Calculated properties

Calculations on Cd4RbP2As (R-3m) with MACE-MPA-0 (machine-learned potential) yield an elastic constant C44 of 14.16 GPa and a Poisson's ratio (Hill average) of 0.306.

Calculations on Al3TiZr2 (P63/mmc) with EAM (force field) yield an elastic constant C44 of 22.81 GPa, a Poisson's ratio (Hill average) of 0.382, a longitudinal speed of sound in a polycrystal of 5.557 km/s, a transverse speed of sound in a polycrystal of 2.428 km/s and an elastic Debye temperature of 306.8 K.

With PET-OMat-S (machine-learned potential), we obtain for Fe6ZrGe4 (R-3m) (remark: not the ground state) an elastic constant C44 of 33.83 GPa, a Poisson's ratio (Hill average) of 0.304, a longitudinal speed of sound in a polycrystal of 5.182 km/s, a transverse speed of sound in a polycrystal of 2.749 km/s and an elastic Debye temperature of 383.6 K.

Calculations on Rh4Cr3Mo (I4/mmm) with SevenNet-l3i5 (machine-learned potential) (remark: not the ground state) yield an elastic constant C44 of 122.7 GPa, a Poisson's ratio (Hill average) of 0.332, a longitudinal speed of sound in a polycrystal of 5.912 km/s, a transverse speed of sound in a polycrystal of 2.963 km/s and an elastic Debye temperature of 414.4 K.

Calculations on ZnSr2Ba (P4/mmm) with MACE-MPA-0 (machine-learned potential) yield an elastic constant C44 of 10.52 GPa, a Poisson's ratio (Hill average) of 0.255, a longitudinal speed of sound in a polycrystal of 2.943 km/s, a transverse speed of sound in a polycrystal of 1.688 km/s and an elastic Debye temperature of 159.1 K.

Calculations on CaRh3Ge2 (P6/mmm) with PET-OMAD-S (machine-learned potential) yield an elastic constant C44 of 81.83 GPa, a Poisson's ratio (Hill average) of 0.280, a longitudinal speed of sound in a polycrystal of 5.469 km/s, a transverse speed of sound in a polycrystal of 3.022 km/s and an elastic Debye temperature of 392.0 K.

With SevenNet-0 (machine-learned potential), we obtain for Co3ZrSc2 (P4/mmm) an elastic constant C44 of 29.97 GPa, a Poisson's ratio (Hill average) of 0.403, a longitudinal speed of sound in a polycrystal of 5.225 km/s, a transverse speed of sound in a polycrystal of 2.106 km/s and an elastic Debye temperature of 284.2 K.

Calculations on ordered Sn0.25Ge0.75S1.5Se0.25Te0.25 (R3m) with PET-OMat-S (machine-learned potential) yield an elastic constant C44 of 23.15 GPa, a highest zone-centre vibration of the computed cell of 309.6 cm⁻¹, an energy of mixing from Sn4S6SeTe and Ge4S6SeTe in the R3m structure of 3.867 meV/atom, a Poisson's ratio (Hill average) of 0.254, a longitudinal speed of sound in a polycrystal of 4.212 km/s and a transverse speed of sound in a polycrystal of 2.418 km/s.

With PET-OMAD-S (machine-learned potential), we obtain for Pd8Nb (I4/mmm) an elastic constant C44 of 93.22 GPa, a Poisson's ratio (Hill average) of 0.342, a longitudinal speed of sound in a polycrystal of 4.954 km/s, a transverse speed of sound in a polycrystal of 2.428 km/s and an elastic Debye temperature of 331.4 K.

Calculations on Pt3Ag5 (P4/mmm) with EAM (force field) yield an elastic constant C44 of 48.48 GPa, a Poisson's ratio (Hill average) of 0.359, a longitudinal speed of sound in a polycrystal of 3.537 km/s, a transverse speed of sound in a polycrystal of 1.659 km/s and an elastic Debye temperature of 220.0 K.

With PET-OMAD-S (machine-learned potential), we obtain for LaGaAl3 (I4mm) an elastic constant C44 of 13.29 GPa, a Poisson's ratio (Hill average) of 0.382, a longitudinal speed of sound in a polycrystal of 4.392 km/s, a transverse speed of sound in a polycrystal of 1.917 km/s and an elastic Debye temperature of 237.2 K.

Calculations on ScCuS2 (P3m1) with HSE yield an elastic constant C44 of 27.86 GPa, a Poisson's ratio (Hill average) of 0.304, a longitudinal speed of sound in a polycrystal of 5.855 km/s, a transverse speed of sound in a polycrystal of 3.107 km/s and an elastic Debye temperature of 391.5 K.

With GGA-PBEsol, we obtain for InRh5Sc4 (P4/mmm) an elastic constant C44 of 64.32 GPa, a Poisson's ratio (Hill average) of 0.316, a longitudinal speed of sound in a polycrystal of 5.439 km/s, a transverse speed of sound in a polycrystal of 2.819 km/s and an elastic Debye temperature of 371.6 K.

Calculations on ZnMgSr (P-6m2) with MACE-MPA-0 (machine-learned potential) yield an elastic constant C44 of 20.32 GPa, a Poisson's ratio (Hill average) of 0.247, a longitudinal speed of sound in a polycrystal of 3.704 km/s, a transverse speed of sound in a polycrystal of 2.148 km/s and an elastic Debye temperature of 230.2 K.

With PET-OMAD-S (machine-learned potential), we obtain for Mg3Zr4 (P63/m) an elastic constant C44 of 26.45 GPa, a Poisson's ratio (Hill average) of 0.302, a longitudinal speed of sound in a polycrystal of 4.770 km/s, a transverse speed of sound in a polycrystal of 2.541 km/s and an elastic Debye temperature of 302.2 K.

Calculations on TaYN2 (P63/mmc) with PET-MAD-S 1.6 (machine-learned potential) yield an elastic constant C44 of 157.9 GPa, a Poisson's ratio (Hill average) of 0.225, a longitudinal speed of sound in a polycrystal of 6.574 km/s, a transverse speed of sound in a polycrystal of 3.915 km/s and an elastic Debye temperature of 561.3 K.